First-principles data

With LAK, we obtain for TeAsI (C2, monoclinic) (remark: doubtful: it includes the strain energy of another functional's geometry) a formation energy of -0.04 eV/atom. With hybrid DFT (HSE06), we obtain for Mn2Li3Au3 (Pmmm, orthorhombic) (remark: not the ground state) a formation energy of -0.35 eV/atom. Calculations on ScBiS3 (R3c) with hybrid DFT (HSE06) yield a formation energy of -1.20 eV/atom. With MACE-MPA-0 (machine-learned potential), we obtain for MnFeNi4 (Pmmm) a formation energy of -0.04 eV/atom. With LAK, we obtain for V2SiN2S2 (P-6m2, hexagonal) a formation energy of -0.90 eV/atom. Calculations on AuAlSTe (I212121, orthorhombic) with hybrid DFT (HSE06) (remark: doubtful: it includes the strain energy of another functional's geometry) yield a formation energy of -0.50 eV/atom. Calculations on TiRu2Al (P4/mmm, tetragonal) with DFT (PBEsol) yield a formation energy of -0.72 eV/atom. With hybrid DFT (HSE06), we obtain for HAlSO5 (C2/c, monoclinic) a formation energy of -1.99 eV/atom. Calculations on Tl5HF4 (C2/m, monoclinic) with PET-MAD-S 1.6 (machine-learned potential) yield a formation energy of -1.40 eV/atom. Calculations on AgCd2GaTe4 (Pm, monoclinic) with hybrid DFT (HSE06) (remark: doubtful: it includes the strain energy of another functional's geometry) yield a formation energy of -0.43 eV/atom. Calculations on Cs2MgGeS4 (I-42m, tetragonal) with DFT (PBEsol) yield a formation energy of -1.04 eV/atom. With MACE-MPA-0 (machine-learned potential), we obtain for Sc4ZrCd5 (P4/mmm, tetragonal) a formation energy of -0.25 eV/atom. Calculations on VPdPt (Fddd, orthorhombic) with PET-OMat-S (machine-learned potential) yield a formation energy of -0.44 eV/atom. Calculations on Ca2PdAu3Al2 (P3m1, trigonal) with hybrid DFT (HSE06) yield a formation energy of -0.71 eV/atom. Calculations on Ge2Nb2O7 (C2/m, monoclinic) with hybrid DFT (HSE06) yield a formation energy of -2.07 eV/atom. Calculations on CoCuIn (I4mm, tetragonal) with hybrid DFT (HSE06) yield a formation energy of 0.40 eV/atom. With DFT (PBEsol), we obtain for HfTi2VO8 (C222) a formation energy of -3.05 eV/atom. With mBEEF, we obtain for BaOsFeO6 (P-31m, trigonal) (remark: doubtful: it includes the strain energy of another functional's geometry) a formation energy of -1.65 eV/atom. With DFT (PBEsol), we obtain for Zr4IrRh3As4 (P-43m, cubic) a formation energy of -1.01 eV/atom. With LAK, we obtain for TiRhCo2 (P4/mmm, tetragonal) (remark: doubtful: it includes the strain energy of another functional's geometry) a formation energy of -0.07 eV/atom. Calculations on KAuCdS2 (P2/c, monoclinic) with PET-MAD-S 1.6 (machine-learned potential) yield a formation energy of -0.87 eV/atom. Calculations on CoCuAgAl3 (I4/mmm, tetragonal) with DFT (r2SCAN) yield a formation energy of -0.24 eV/atom. With DFT (PBEsol), we obtain for Pb3In2O5Se (P4/mmm, tetragonal) a formation energy of -1.11 eV/atom. With PET-OMat-S (machine-learned potential), we obtain for LiMg3Hf4Co6 (Pm, monoclinic) a formation energy of -0.05 eV/atom.